Calculated properties

Formula, Space group, Case, Theory, Bulk modulus B [GPa], observed
ordered Sn₀.₂Si₀.₈C, No. 156, -, PBEsol, 198, -
MgCaAsCl, No. 25, -, PBE, 38, -
GaSbCl₃I₃, No. 143, -, PBE+D3(BJ), 11, -
ordered Mg₀.₇₅Zn₀.₂₅Se, No. 215, -, AM05, 51, -
Co₂Zr₂PSb, No. 160, -, PET-OMat-S (machine-learned potential), 145, -
antiperovskite SnYb₃O, -, -, MACE-MPA-0 (machine-learned potential), 69, -
NdGdV2O6, P4/mmm, -, MACE-MPA-0 (machine-learned potential), 187, -
Sn3Ge3Si2, P3m1, -, PET-OMat-S (machine-learned potential), 49, -
CsCl-type RhY, -, -, r²SCAN, 117, -
ordered Si₀.₅Sn₀.₅, No. 186, -, GFN1-xTB (tight binding), 63, -
MoTaZrSi₆, No. 3, -, PET-OMAD-S (machine-learned potential), 164, -
Na4RuIrO6, C2, -, SevenNet-l3i5 (machine-learned potential), 93, -
ordered Cd₀.₇₅Zn₀.₂₅Te, No. 156, -, PET-OMAD-S (machine-learned potential), 42, -
ferroelectric lithium metaniobate, -, -, PET-OMAD-S (machine-learned potential), 111, bulk modulus 112 GPa
half-Heusler NiMnSb, F-43m, -, PBE, 104, -
AlHf₃C₂, No. 194, on the lattice of Ti3AlC2, PBEsol, 326, -